First-principles data

CuAl2-type Cr₂B, Zr as a dilute alloying solute by DFT-r2SCAN -> ΔH_sol(Zr on Cr site) 1.64 eV, solution energy of Zr on the Cr site at saturation 3.13 eV, ΔV per Zr-for-Cr substitution 10.8 Å3